First-principles data

formula  case  theory  remark  In 1s BE shift (initial state only) vs. mean In BE of the defect-free film [eV]  defect-induced initial-state shift in the In 1s binding energy of the same atom [eV]
amorphous-phase InGaZnO4  In atom (bonded to 6 O and 1 H; to 6 O without the defect; 2.25 Å from the defect) at an O vacancy holding one H (charge +1; as H on metal; the missing O was bonded to 1 In, 1 Ga and 2 Zn; nearest metals Ga at 2.0 Å, Zn at 2.2 Å, Zn at 2.4 Å, In at 3.0 Å and Ga at 3.1 Å)  r2SCAN  not checked against measurements; a learned potential made the glass; without the cell's charged background, about 0.2 eV higher per unit of positive charge; with the core hole its sign may differ  0.23  0.20